Calculated properties

[DFT-r2SCAN] MgFe2SnO6 [R3], 119Sn Mössbauer spectrum: isomer shift against CaSnO3 or SnO2 (Sn) = 0.21 mm/s, quadrupole splitting (Sn) = -0.26 mm/s, field gradient Vzz (Sn) = 3.15 ×10²¹ V/m², field gradient's asymmetry (Sn) = 0.00
[DFT-r2SCAN] LaMgMnSnO6 [Pc, #7], 119Sn Mössbauer spectrum: isomer shift against CaSnO3 or SnO2 (Sn) = 0.21 mm/s, quadrupole splitting (Sn) = 0.76 mm/s, field gradient Vzz (Sn) = -9.04 ×10²¹ V/m², field gradient's asymmetry (Sn) = 0.27
[DFT-r2SCAN] Hf4SnC2S [P-6m2], 119Sn Mössbauer spectrum: isomer shift against CaSnO3 or SnO2 (Sn) = 2.02 mm/s, quadrupole splitting (Sn) = 2.33 mm/s, field gradient Vzz (Sn) = -28.1 ×10²¹ V/m², field gradient's asymmetry (Sn) = 0.00
[DFT-r2SCAN] BaCaSn [P63mc], 119Sn Mössbauer spectrum: isomer shift against CaSnO3 or SnO2 (Sn) = 1.82 mm/s, quadrupole splitting (Sn) = -0.73 mm/s, field gradient Vzz (Sn) = 8.76 ×10²¹ V/m², field gradient's asymmetry (Sn) = 0.00
[DFT-r2SCAN] La2Rh4Ga3Sn [P-4m2, #115], 119Sn Mössbauer spectrum: isomer shift against CaSnO3 or SnO2 (Sn) = 1.71 mm/s, quadrupole splitting (Sn) = 0.58 mm/s, field gradient Vzz (Sn) = -7.00 ×10²¹ V/m², field gradient's asymmetry (Sn) = 0.00
[DFT-r2SCAN] ScZnSn2 [P4/mmm, #123], 119Sn Mössbauer spectrum: isomer shift against CaSnO3 or SnO2 (Sn) = 2.27 mm/s, quadrupole splitting (Sn) = -1.45 mm/s, field gradient Vzz (Sn) = 17.0 ×10²¹ V/m², field gradient's asymmetry (Sn) = 0.41
[DFT-r2SCAN] Sr3Ru4Sn4 [I-43m, #217], 119Sn Mössbauer spectrum: isomer shift against CaSnO3 or SnO2 (Sn) = 1.80 mm/s, quadrupole splitting (Sn) = 1.36 mm/s, field gradient Vzz (Sn) = -16.5 ×10²¹ V/m², field gradient's asymmetry (Sn) = 0.00
[DFT-r2SCAN] Sc4SnGeC [Cmcm, #63], 119Sn Mössbauer spectrum: isomer shift against CaSnO3 or SnO2 (Sn) = 1.77 mm/s, quadrupole splitting (Sn) = 0.51 mm/s, field gradient Vzz (Sn) = -6.17 ×10²¹ V/m², field gradient's asymmetry (Sn) = 0.03
[r2SCAN+rVV10] Mn2SnSe4 [Pnma, #62], 119Sn Mössbauer spectrum: isomer shift against CaSnO3 or SnO2 (Sn) = 1.63 mm/s, quadrupole splitting (Sn) = 0.21 mm/s, field gradient Vzz (Sn) = -2.33 ×10²¹ V/m², field gradient's asymmetry (Sn) = 0.70
[DFT-r2SCAN] Ca2SnO2S2 [C2/m, #12], 119Sn Mössbauer spectrum: isomer shift against CaSnO3 or SnO2 (Sn) = 0.71 mm/s, quadrupole splitting (Sn) = 1.71 mm/s, field gradient Vzz (Sn) = -20.7 ×10²¹ V/m², field gradient's asymmetry (Sn) = 0.04
[DFT-r2SCAN] SmCuSn [P63mc], 119Sn Mössbauer spectrum: isomer shift against CaSnO3 or SnO2 (Sn) = 1.72 mm/s, quadrupole splitting (Sn) = -0.64 mm/s, field gradient Vzz (Sn) = 7.71 ×10²¹ V/m², field gradient's asymmetry (Sn) = 0.00
[r2SCAN+rVV10] Ba3Sn2Bi2 [C2/m, #12], 119Sn Mössbauer spectrum: isomer shift against CaSnO3 or SnO2 (Sn) = 2.38 mm/s, quadrupole splitting (Sn) = 1.88 mm/s, field gradient Vzz (Sn) = -21.6 ×10²¹ V/m², field gradient's asymmetry (Sn) = 0.56
[r2SCAN+rVV10] Cu2GaSnTe4 [I-42m, #121], 119Sn Mössbauer spectrum: isomer shift against CaSnO3 or SnO2 (Sn) = 3.03 mm/s, quadrupole splitting (Sn) = -0.08 mm/s, field gradient Vzz (Sn) = 0.94 ×10²¹ V/m², field gradient's asymmetry (Sn) = 0.00
[DFT-r2SCAN] Mg3In3Sn2 [Pmmm, #47], 119Sn Mössbauer spectrum: isomer shift against CaSnO3 or SnO2 (Sn) = 2.47 mm/s, quadrupole splitting (Sn) = 0.51 mm/s, field gradient Vzz (Sn) = -5.81 ×10²¹ V/m², field gradient's asymmetry (Sn) = 0.59
[DFT-r2SCAN] Y3PdPt2Sn3 [P-62m, #189], 119Sn Mössbauer spectrum: isomer shift against CaSnO3 or SnO2 (Sn) = 1.67 mm/s, quadrupole splitting (Sn) = -0.73 mm/s, field gradient Vzz (Sn) = 8.82 ×10²¹ V/m², field gradient's asymmetry (Sn) = 0.08
[DFT-r2SCAN] Li3Cu4SnO8 [C2/m], 119Sn Mössbauer spectrum: isomer shift against CaSnO3 or SnO2 (Sn) = 0.26 mm/s, quadrupole splitting (Sn) = 0.52 mm/s, field gradient Vzz (Sn) = -6.15 ×10²¹ V/m², field gradient's asymmetry (Sn) = 0.35